Calculated properties

DFT-r2SCAN run on orthorhombic Te2SeO7 in Pmn2_1, #31 finished: modulus of rigidity (G) = 18 GPa, Young's modulus = 45 GPa